First-principles data

GeS2 (amorphous), reaction Ge-S + H2O → Ge-OH + H-S of one molecule with one Ge-S bond, at one 2.26 Å bond picked as typical, with the attacked Ge bonded to 4 S, and the leaving S to 2 Ge at an angle of 82° to the bond by r²SCAN+rVV10 (remark: barely checked against measurements; a learned potential made the glass; probably about 0.2 eV too low, to judge by coupled cluster on molecules) => reaction barrier measured from the free molecule and the empty glass 0.76 eV, barrier to reaction from the molecule's energetically most favourable state beside the bond 0.83 eV
a-In–Ga–Zn–O with cation ratio In:Ga:Zn = 1:3:2, Ga atom (bonded to 4 O at 1.82 to 1.88 Å), defect-free, quenched sample 5 by HSE06 on r²SCAN geometries (remark: such values missed their lab check; a learned potential made the glass) => ⁷¹Ga quadrupolar coupling constant C_Q 7.7 MHz
bare Ru(0001) surface, surface Ru atom (bonded to 9 Ru, and to C and Co of the adsorbate; 0.1 Å above the adsorbate-free surface's top heavy atom; one of 2 alike) beside intact adsorbed CoCp(CO)2, coverage 0.99 per nm² by r²SCAN ΔSCF on r²SCAN+rVV10 geometries (remark: its lab check passed, but had no case like this; at best metastable, as a reacted form is lower) => binding energy of the Ru 3d5/2 photoemission line (zero at the Fermi level, calibrated using one measured line) 279.71 eV, Ru 3d5/2 binding energy shift relative to the substrate peak -0.28 eV, initial-state contribution to the Ru 3d5/2 core-level shift relative to the substrate peak -0.26 eV, Ru 3d5/2 core-level shift from the substrate line (final-state part only) -0.02 eV
one Mn atom on a free-standing trigonal-prismatic (1H) WS2 monolayer missing one S atom from its upper face, at the transition state for passing through by r²SCAN+rVV10 => atom height above the monolayer mid-plane -0.55 Å, atoms-in-molecules (AIM) charge on Mn 0.51 e, Hirshfeld magnetic moment of Mn 1.76 μB, spin moment of the whole cell (N↑ − N↓) 1 μB, shortest Mn–W interatomic distance 2.18 Å, shortest Mn–S interatomic distance 2.18 Å
CoCl2(ads) on CoSi2(111) with Si termination by optB88-vdW//rev-vdW-DF2 (remark: the same calculation in rev-vdW-DF2 missed its lab check) => Ead (negative = bound) -3.37 eV, reaction energy of formation from solid cobalt, gaseous HCl and gaseous H2 -2.09 eV
the aqueous equilibrium [Zn(NO3)(H2O)5]⁺ ⇌ [Zn(NO3)(OH)(H2O)3] + H2O + H⁺, ligand, in any protonation state: nitrate by LC-ωPBE-D3(BJ)/SMD//B3LYP-D4 with no outer waters and a literature proton hydration energy (remark: the same calculation in ωB97M-V/SMD missed its lab check; the method's mean absolute error on like measurements is 4.1 log units) => pK_a at 25 °C 8.7
amorphous In-Ga-Zn oxide (In:Ga:Zn = 5:1:3), O atom (of a hydroxyl; neighbours In at 2.21 Å (which has 6 O), In at 2.25 Å (5 O), In at 2.37 Å (6 O); H at 1.000 Å; 1.0 Å from the defect) at interstitial H (charge +1; as a hydroxyl; nearest metals Zn at 2.3 Å, In at 2.6 Å, In at 2.7 Å, In at 2.8 Å and In at 2.9 Å), 1 eV broadening, energy scale calibrated to ZnO's measured peak by r²SCAN with half a core hole (remark: such values missed their lab check; a learned potential made the glass) => O K-edge XANES onset energy at σ = 0.25 Mb 532.71 eV, centroid energy of the O K-edge absorption spectrum between 528 and 548 eV 540.06 eV, energy of the 1st of 3 peaks in the oxygen K-edge X-ray absorption spectrum 534.0 eV, E_peak (O K-edge XAS, 2nd of 3 peaks) 536.5 eV, O K-edge XAS peak energy E_peak (3rd of 3) 540.5 eV
sapphire (aluminium oxide), Zr_Al defect, in its lowest form at each charge by DFT-HSE06 (remark: not checked against measurements) => shift of the defect formation energy on -1.5% hydrostatic volume change, q = +1, Fermi level pinned at the valence band maximum 253 meV, shift of the defect formation energy on +1.5% hydrostatic volume change, q = +1, Fermi level pinned at the valence band maximum -246 meV, change in defect formation energy at -2% biaxial strain in the (001) plane for charge state +1, with the Fermi level at the VBM 683 meV, change in defect formation energy at +2% biaxial strain in the (001) plane for charge state +1, with the Fermi level at the VBM -425 meV, formation energy at -1% strain under [100] uniaxial stress relative to the unstrained crystal, charge state +1, energetically most favourable orientation, Fermi level at the valence band maximum 116 meV, formation energy at +1% strain under [100] uniaxial stress relative to the unstrained crystal, charge state +1, energetically most favourable orientation, Fermi level at the valence band maximum -78 meV